Computed values

complex of one oxygen vacancy and 2 hydrogen atoms near the a-Al2O3/a-InGaZn4O7 interface, 0.7 Å from interface 1 on the amorphous Al2O3 side by r²SCAN (remark: one site in one model; one charge is only metastable; includes a wider rearrangement of the stack; the same calculation in HSE06 missed its lab check) → ε(+2/0) − E_VBM, a-InGaZn4O7 2.36 eV
complex of one oxygen vacancy and 2 hydrogen atoms near the a-HfO2/a-InGaZn4O7 interface, 1.0 Å from interface 1 on the amorphous HfO2 side by r²SCAN (remark: one site in one model; one charge is only metastable; the passivant doesn't stay bonded at the defect; the defect moves or rebonds away from this site; a nearby site is lower; a lower state of another sort isn't counted; its depth differs with its charge; the same calculation in HSE06 missed its lab check) → ε(+4/+2) − E_VBM, a-InGaZn4O7 2.35 eV